BaSb(PO4)2 (P-3) was studied in r2SCAN shifted to the HSE06 gap, where its ordinary index no at 589 nm (E ⊥ c) equals 1.83 and its nc(589 nm) equals 1.89.
Sr2MgPt3Si4 (P-4m2) was studied in r2SCAN, where its Sr 4d PDOS at EF (states/eV/Sr atom) equals 0.37, its Pt 5d PDOS at EF (states/eV/Pt atom) equals 0.26 and its Si 3p PDOS at EF (states/eV/Si atom) equals 0.45.
Ta5Nb4Pd2 (C2/m) was studied in r2SCAN, where its real part of the relative permittivity at 633 nm equals -8.7 and its dielectric loss factor ε″ at 633 nm wavelength equals 26.
Within r2SCAN, SrAu5Ge2 (Immm) is found to have an interband contribution to ε2 at 0.5 eV of 38, an interband contribution to ε2 at 0.75 eV of 36, an interband contribution to ε2 at 1 eV of 36, an interband contribution to ε2 at 1.25 eV of 23, an interband contribution to ε2 at 1.5 eV of 18 and an interband contribution to ε2 at 2 eV of 21.
Within r2SCAN, Sr2Ag3Ga5 (Ibam) is found to have a mean Bader basin volume V_Bader of Sr of 19.5 Å³, a mean Bader basin volume V_Bader of Ag of 24.1 Å³ and a mean Bader basin volume V_Bader of Ga of 20.8 Å³.
Within r2SCAN, MnTa6C3S6 (C2/m) is found to have a largest sphere-integrated spin magnetisation of 4.21 μ_B.
YP3O9 (Cc) was studied in r2SCAN, where its electron DOS effective mass equals 0.56 m₀, its Nc at 300 K equals 1.1e+19 cm^-3, its energy separation to the next conduction band equals 0.65 eV, its hole effective mass equals 8.3 m₀, its density-of-states mass md* for holes equals 11 m₀ and its hole effective density of states (Nv) at 300 K equals 8.7e+20 cm^-3.
Within r2SCAN, La2Rh4InSn3 (P-4m2) is found to have a shortest Rh–Sn bond length of 2.58 angstrom, a shortest Rh–In bond length of 2.68 angstrom and a shortest La–Rh bond length of 3.43 angstrom.
NaU3O8 (P-62m) was studied in r2SCAN+U, where its mean Bader basin volume V_Bader of Na equals 7.8 Å³, its mean Bader basin volume V_Bader of U equals 15.3 Å³ and its mean Bader basin volume V_Bader of O equals 15.0 Å³.
Within r2SCAN, La2Ni7Al12 (P-6) is found to have a volume-normalized absorption cross section of a small nanosphere in water (400–700 nm) of 13 μm²/μm³ and a volume-normalized absorption cross section of a small nanosphere in water (700–1350 nm) of 5.6 μm²/μm³.
NiRhSi (Pnma) was studied in r2SCAN, where its silicon electric field gradient (Vzz) equals 1.19 ×10²¹ V/m² and its EFG asymmetry parameter η at the Si site equals 0.24.
Within r2SCAN, SrMnAsF (P4/nmm) is found to have a theoretical lowest direct bandgap of 1.34 eV.
Within r2SCAN, La3Zn3Al2 (Cmcm) is found to have a theoretical VBM–CBM gap of 0.00 eV.
La2Pd3PtAl4 (P-4m2) was studied in r2SCAN, where its volume-normalized absorption cross section of a small nanosphere in water (400–700 nm) equals 30 μm²/μm³ and its volume-normalized absorption cross section of a small nanosphere in water (700–1350 nm) equals 5.2 μm²/μm³.
CsEuVS4 (P21/m) was studied in r2SCAN+rVV10, where its cesium electric field gradient (Vzz) equals 5.21 ×10²¹ V/m², its EFG asymmetry parameter η at the Cs site equals 0.45, its magnitude of the Cs quadrupole coupling constant equals 0.432 MHz, its highest-frequency Cs NQR line equals 0.091 MHz, its europium electric field gradient (Vzz) equals 8.37 ×10²¹ V/m² and its EFG asymmetry parameter η at the Eu site equals 0.71.
Within r2SCAN shifted to the HSE06 gap, BaGd2ZnO5 (Pnma) is found to have a static index of refraction (electronic only) of 2.03, a clamped-ion dielectric permittivity ε(∞) of 4.10, an index of refraction n for 589 nm light of 2.06, a long-wavelength Δn of 0.020, a birefringence Δn at 589 nm of 0.022 and a νd of 39.
CrIr (Cmmm) was studied in r2SCAN, where its Fermi-level DOS including spin-orbit effects equals 0.55 per eV per atom and its E_coh with spin-orbit coupling equals 5.19 eV per atom.
Within r2SCAN, La2MgPd4P3 (P-4m2) is found to have a K0 of 114 GPa.
Within r2SCAN, Y3CuAl4 (Pmmn) is found to have an Y 4d PDOS at EF (states/eV/Y atom) of 0.96, a Cu 3d PDOS at EF (states/eV/Cu atom) of 0.069 and an Al 3p PDOS at EF (states/eV/Al atom) of 0.31.
Within r2SCAN, La4CoIn3 (P4/mmm) is found to have a DOS at EF of 0.56 per eV per atom.
Within r2SCAN, BaRh3As2 (C2/m) is found to have a barium electric field gradient (Vzz) of -9.23 ×10²¹ V/m², an EFG asymmetry parameter η at the Ba site of 0.18, a magnitude of the Ba quadrupole coupling constant of 52.7 MHz and a highest-frequency Ba NQR line of 26.5 MHz.
Within r2SCAN, LiSrRhF6 (P312) is found to have a mh* (∥ c) of 26 m₀.
NiGeSe (P21/c) was studied in r2SCAN, where its elastic constant C46 equals -16.4 GPa.
Within r2SCAN, CaZr2Zn6 (P6/mmm) is found to have an average net Bader charge per Ca atom of 1.31 e, an average net Bader charge per Zr atom of 1.35 e and an average net Bader charge per Zn atom of -0.67 e.
Rb3CdSn4 (Pmmn) was studied in r2SCAN, where its cadmium electric field gradient (Vzz) equals -14.0 ×10²¹ V/m² and its EFG asymmetry parameter η at the Cd site equals 0.58.
Sn4As2P (I-42m) was studied in r2SCAN+rVV10, where its As 4p PDOS per atom integrated over occupied states equals 3.5, its As 4p-band center vs. EF (occupied states) equals -3.24 eV, its P 3p PDOS per atom integrated over occupied states equals 3.7 and its P 3p-band center vs. EF (occupied states) equals -3.32 eV.
CdNpVO6 (C2/c) was studied in HSE06, where its theoretical lowest direct bandgap equals 2.95 eV.
AgMnO3 (P4/mbm) was studied in HSE06, where its theoretical lowest direct bandgap equals 0.52 eV.
Within r2SCAN, ThNi4Cd (F-43m) is found to have a distance between nearest nickel atoms of 2.48 angstrom, a shortest Ni–Cd bond length of 2.94 angstrom and a shortest Th–Ni bond length of 2.94 angstrom.
K8Sb2Se (Immm) was studied in r2SCAN+rVV10, where its ΔEf equals -0.74 eV per atom.
LaPt2B (P6222) was studied in r2SCAN, where its ρλ figure of merit along the worst transport axis equals 36.0 ×10⁻¹⁶ Ω m².
Cs2MnInCl6 (R-3m) was studied in r2SCAN+U+rVV10 shifted to the HSE06 gap, where its static index of refraction (electronic only) equals 1.95, its clamped-ion dielectric permittivity ε(∞) equals 3.82, its long-wavelength Δn equals 0.137, its birefringence Δn at 589 nm equals 1.187, its threshold energy for direct absorption of 1 per micrometer equals 1.72 eV and its theoretical blueshift of the absorption onset from the bandgap equals 0.90 eV.